crystal; case; functional; remark; molecular adsorption energy (negative if bound) [eV]
clean Ru(0001); "(1-ethyl-1,4-cyclohexadiene)(ethylbenzene)ruthenium adsorbed on a full inhibitor layer of butanal (bound by butanal → C4H7O* + ½ H2; 3.8 per nm²), less one molecule per cell,, 1.57 nm² surface unit cell"; r2SCAN+rVV10; not checked against measurements; -0.97
pristine TiN(100); "tetrakis(dimethylamido)hafnium adsorbed on a full inhibitor layer of butanal (bound by butanal → C4H7O* + ½ H2; 5.6 per nm²), less one molecule per cell,, 1.78 nm² surface unit cell"; r2SCAN+rVV10; not checked against measurements; -0.84